Computed values

compound  symmetry  case  method  remark  lowest optical phonon at the zone centre (negative if imaginary) [cm⁻¹]
gamma′-Ni3Al  Pm-3m  +3.6% biaxial strain in the (110) plane  LDA  -  188.8
ScHfTaO6  P4_2nm  -  MACE-MPA-0+D3(BJ) (machine-learned potential)  -  66.63
TiSiC2  P-4m2  under uniaxial strain of -2% in the [001] direction  PBEsol  -  145.3
Rb2MnF4  I4/mmm  -  MACE-MPA-0 (machine-learned potential)  not the ground state  62.30